Task: estimate the DFT-r2SCAN result for the (10-11) surface of Ta3Nb4Co6 (R-3m) (12.6 Å film).
Answer: work function 4.15 eV

Task: estimate the DFT-PBEsol result for a (0 0 1)-oriented orthorhombic SrMg2Rh surface (Cmcm, orthorhombic) (12.0 Å film).
Answer: work function 3.30 eV

Task: estimate the DFT-PBEsol result for a (1 1 0)-oriented cubic Y2CuGa surface (Fm-3m, cubic) (9.9 Å film).
Answer: work function 3.47 eV

Q: What does DFT-PBEsol give for a (1 1 0)-oriented tetragonal La4AgIn surface (P4/mmm, tetragonal) (5.5 Å film)?
A: The work function is 3.29 eV.

Task: estimate the r²SCAN+D3(BJ) result for a 2D form of orthorhombic WReSe4 (Pmmn, orthorhombic) (1 layer).
Answer: work function 4.38 eV

Q: What does HISS give for a (1 0 0)-oriented monoclinic YHf2Zr3N6 surface (C2/m, monoclinic) (6.9 Å film)?
A: The work function is 2.12 eV.

Task: estimate the DFT-HSE06 result for a 2D form of TaW2S4Se2 (remark: doubtful).
Answer: work function 5.51 eV

Q: What does DFT-r2SCAN give for a (0 1 0)-oriented orthorhombic TiMo surface (Pmmn, orthorhombic) (7.9 Å film)?
A: The work function is 3.46 eV.

Task: estimate the DFT-PBEsol result for a (0 1 0)-oriented orthorhombic Pt5In surface (Cmmm, orthorhombic) (17.9 Å film).
Answer: work function 5.63 eV

Task: estimate the DFT-HSE06 result for a thin (100)-oriented layer of TiNi2Al5 (about 8 Å thick (on the ordered crystal's own axes)).
Answer: work function 4.54 eV

Task: estimate the SG4 result for a (0 0 1)-oriented monoclinic PtCuAl4 surface (C2/m, monoclinic) (14.1 Å film).
Answer: work function 4.43 eV

Task: estimate the DFT-r2SCAN result for the (110) surface of LiScAuAl (F-43m) (9.0 Å film).
Answer: work function 3.04 eV

Q: What does DFT-HSE06 give for a (110) film of ZrAg4 (about 14 Å thick ({210} on the underlying cubic axes), with Cu for the outermost Ag)?
A: The work function is 4.68 eV.

Task: estimate the vdW-DF3-opt1 result for a (1 1 0)-oriented tetragonal TiNi2Cu surface (P4/mmm, tetragonal) (6.4 Å film).
Answer: work function 4.82 eV

Task: estimate the DFT-r2SCAN result for the (10-10) surface of IrPd2Te6 (P-31m) (12.3 Å film).
Answer: work function 4.84 eV

Task: estimate the DFT-r2SCAN result for a (1 0 0)-oriented orthorhombic Pd3S surface (Cmcm, orthorhombic) (3.7 Å film).
Answer: work function 4.31 eV

Q: What does mBEEF give for a (1 1 0)-oriented tetragonal Mg4ZrAg5 surface (P4/mmm, tetragonal) (9.0 Å film)?
A: The work function is 4.06 eV.

Task: estimate the r²SCAN+D3(BJ) result for a (1 0 0)-oriented tetragonal Ta4Mo surface (I4/m, tetragonal) (18.2 Å film).
Answer: work function 4.02 eV

Task: estimate the DFT-PBEsol result for a thin (100)-oriented layer of Mg6AuGa (about 7 Å thick ({110} on the underlying tetragonal axes), with Al for the outermost Mg).
Answer: work function 4.34 eV

Q: What does DFT-HSE06 give for a thin (001)-oriented layer of HfTi2VO8 (about 10 Å thick (on the ordered crystal's own axes), with Se for the outermost O) (remark: doubtful)?
A: The work function is 5.72 eV.

Q: What does DFT-HSE06 give for a thin (100)-oriented layer of Pd2Au2Bi (about 14 Å thick (on the ordered crystal's own axes), with Ag for the outermost Au)?
A: The work function is 4.36 eV.

Q: What does DFT-PBEsol give for the (110) surface of HfZr3Pd2 (P4mm) (4.7 Å film)?
A: The work function is 4.01 eV.

Q: What does HISS give for a (1 0 0)-oriented monoclinic Co2Ni8Zn surface (C2/m, monoclinic) (18.2 Å film) (remark: doubtful: the cells may be in different spin or electronic states, so their differences needn't come from the stated change)?
A: The work function is 4.19 eV.

Q: What does DFT-PBEsol give for a thin (101)-oriented layer of Ta4GeSi (about 8 Å thick, with Pd for the outermost Ge)?
A: The work function is 4.37 eV.

Task: estimate the r²SCAN+rVV10 result for a (1 1 0)-oriented cubic Y2RuNi surface (Fm-3m, cubic) (4.7 Å film).
Answer: work function 3.19 eV

Q: What does optB88-vdW give for the (110) surface of MgIn2Ga (I-4m2) (4.4 Å film)?
A: The work function is 3.83 eV.

Task: estimate the DFT-PBEsol result for the (10-10) surface of CaCdPb (P-62m) (13.3 Å film).
Answer: work function 3.24 eV

Task: estimate the DFT-HSE06 result for the (100) surface of MnAl (Pmma) (21.3 Å film) (remark: doubtful).
Answer: work function 4.70 eV

Task: estimate the HSE12s result for a (0 1 0)-oriented orthorhombic Mg4La2IrRh surface (Amm2, orthorhombic) (10.4 Å film).
Answer: work function 3.09 eV

Q: What does BEEF-vdW give for a (1 0 0)-oriented orthorhombic Ti5Si surface (Cmmm, orthorhombic) (9.8 Å film)?
A: The work function is 4.04 eV.

Task: estimate the r²SCAN+D3(BJ) result for a sheet of ScHf3Te8 (C2/m) (1 layer) (remark: doubtful).
Answer: work function 5.52 eV

Task: estimate the DFT (LDA) result for a (1 0 0)-oriented monoclinic Pb3SSeTe surface (C2/m, monoclinic) (6.5 Å film).
Answer: work function 4.41 eV